Crystal & Space group & Functional & Magnetic moment per atom [Bohr magnetons per atom] \\
\hline
MnAu6Zn5 & P2/m & r2SCAN & 0.0 \\
Ti4FeTe8 & C2/m, #12 & r2SCAN+rVV10 & 0.0 \\
Al2Ca8Si & Immm, #71 & r2SCAN & 0.1 \\
K2AgSn3S8 & R3m & r2SCAN+rVV10 & 0.0 \\
Rb3PbMn2F9 & P-3m1 & r2SCAN+U & 0.0 \\
TiVMo & P3m1 & r2SCAN & 0.1 \\
RbYbS2O8 & P2/c, #13 & r2SCAN & 0.1 \\
GaNiCoFe & F-43m, #216 & r2SCAN & 1.4 \\
Pu3AsO3 & R-3, #148 & r2SCAN & 2.1 \\
MnNi2Pt8 & C2/m & r2SCAN & 0.8 \\
C8H16CuF6N4O4 & C2/c, #15 & r2SCAN+rVV10 & 0.0 \\
PuOCl & P4/nmm & r2SCAN+U & 1.7 \\